Simulation summary

Pt8Co [I4/mmm, no. 139], (301) surface plane by r2SCAN (remark: on (301), with the saddle 0.78 eV below the gas) -> r²SCAN barrier height Eb for dissociative chemisorption of gaseous H2S 0.00 eV
RuNi3Si2 [Pmc21, no. 26], (102) surface plane by r2SCAN (remark: on the RuSi side of (102), with the saddle 0.80 eV below the gas) -> r²SCAN barrier height Eb for dissociative chemisorption of gaseous H2S 0.00 eV
Pd5InAs [P4/mmm], (112) surface by r2SCAN (remark: on (112), with the saddle 0.71 eV below the gas) -> r²SCAN barrier height Eb for dissociative chemisorption of gaseous H2S 0.00 eV
La2Pd4GaGe3 [P4mm], (103) surface by r2SCAN (remark: on the second side of (103), with the saddle 0.51 eV below the gas) -> r²SCAN barrier height Eb for dissociative chemisorption of gaseous H2S 0.00 eV
AlPd5Ge [P4/mmm, no. 123], (100) surface plane by r2SCAN (remark: on (100), with the saddle 0.32 eV below the gas) -> r²SCAN barrier height Eb for dissociative chemisorption of gaseous H2S 0.00 eV
GaPd2Ca2 [C2/c, no. 15], (11-1) surface plane by the study of a molecule's splitting in DFT (r2SCAN, on a path from the gas that only a learned potential relaxed) (remark: on (11−1)) -> r²SCAN barrier height Eb for dissociative chemisorption of gaseous H2S 0.00 eV
Ga3Pd2Sr [P6/mmm, no. 191], (10-10) surface plane by r2SCAN (remark: on the SrGa side of (10−10), with the saddle 0.57 eV below the gas) -> r²SCAN barrier height Eb for dissociative chemisorption of gaseous H2S 0.00 eV
NiCo2V [R-3m, no. 166], (0001) surface plane by r2SCAN (remark: on the VNi3 side of (0001), with the saddle 0.51 eV below the gas) -> r²SCAN barrier height Eb for dissociative chemisorption of gaseous H2S 0.00 eV
Pd5ScGe [P4/mmm, no. 123], (112) surface plane by r2SCAN (remark: on (112), with the saddle 0.72 eV below the gas) -> r²SCAN barrier height Eb for dissociative chemisorption of gaseous H2S 0.00 eV
In4Ni2Tm5 [Pbam, no. 55], (010) surface plane by the study of a molecule's splitting in DFT (r2SCAN, on a path from the gas that only a learned potential relaxed) (remark: on (010)) -> r²SCAN barrier height Eb for dissociative chemisorption of gaseous H2S 0.00 eV